compound, functional, remark, adsorption energy relative to the free atom (negative = bound) [eV]
a single Cu adatom on Cu(100) with Pt in a quarter of its top layer, RPBE, the same calculation in r2SCAN+rVV10 missed its lab check on metal adatoms; the added element's arrangement is assumed, -2.593